DFT results

Task: estimate the LDA (VWN) result for TiVRh2 (space group P4/mmm) (remark: doubtful: it includes the strain energy of another functional's geometry).
Answer: mixing enthalpy with respect to P4/mmm TiRh and P4/mmm VRh 45.65 meV/atom